1. Si(100)-(2×1), with one H on each dimer atom, etch step (*Si)2SiBr2 + HBr(g) → (*Si)SiBr3 + *SiH (HBr breaking the Si-Si back bond; once the site has reacted with 1 HBr), 1.18 nm² cell: transition-state theory on HSE06-D3(BJ)//r2SCAN+rVV10 (remark: r2SCAN+rVV10 missed its lab check on barriers) log10 reaction rate (s⁻¹ per free site, from gas, 1 Torr, 25 °C) -17.7, log10 reaction rate (s⁻¹ per free site, from gas, 1 Torr, 250 °C) -8.8, log10 reaction rate (s⁻¹ per free site, from gas, 1 Torr, 600 °C) -4.0, log10(k/s⁻¹) for barrier crossing from the adsorbed state at 25 °C -12.0, log10(k/s⁻¹) for barrier crossing from the adsorbed state at 250 °C -1.8
2. α-cristobalite SiO2(101) surface with 4.9 single silanol groups/nm², reaction O-H* + TiBr4 → O-TiBr3* + HBr (first ligand exchange), A_cell = 1.63 nm²: transition-state theory on HSE06-D3(BJ)//r2SCAN+rVV10 (remark: r2SCAN+rVV10 missed its lab check on barriers) log10 reaction rate (s⁻¹ per free site, from the gas, 1 Torr, 100 °C) 2.6, log10 reaction rate (s⁻¹ per free site, from the gas, 1 Torr, 200 °C) 2.0, log10 reaction rate (s⁻¹ per free site, from the gas, 1 Torr, 300 °C) 1.6, log10 reaction rate (s⁻¹ per free site, from the gas, 1 Torr, 400 °C) 1.3, log10(k/s⁻¹) from the adsorbed state at 100 °C 4.7, log10(k/s⁻¹) from the adsorbed state at 200 °C 6.2
3. otherwise H-covered Si0.5Ge0.5(001)-2×1, strained to the lattice of Si (−2.0%), reaction SiH2Cl2(g) → SiH2Cl* + Cl* (dissociative adsorption; SiH2Cl goes to the Ge atom and Cl to the Si atom) at the two atoms of one dimer (bare Si and bare Ge), 2.36 nm² cell: transition-state theory on RPBE//r2SCAN+rVV10 (remark: r2SCAN+rVV10 missed its lab check on barriers; a barrierless path may exist; one random arrangement of the alloy) base-10 logarithm of the per-site rate (s⁻¹, per free site) of barrier crossing from the gas at 1 Torr and 400 °C -2.5, base-10 logarithm of the per-site rate (s⁻¹, per free site) of barrier crossing from the gas at 1 Torr and 600 °C -1.6, base-10 logarithm of the per-site rate (s⁻¹, per free site) of barrier crossing from the gas at 1 Torr and 800 °C -1.0, base-10 logarithm of the per-site rate (s⁻¹, per free site) of barrier crossing from the gas at 1 Torr and 1000 °C -0.6